P(OEt)3 adsorbed on α-cristobalite SiO2(101) with 4.9 single silanols per nm², coverage 0.61 per nm², intact by r²SCAN+rVV10 -> O-H(surf)···O hydrogen bond length (shortest, H···O) 1.71 angstrom, largest change in C–O bond distance upon adsorption 0.020 angstrom, largest change in P–O bond distance upon adsorption 0.011 angstrom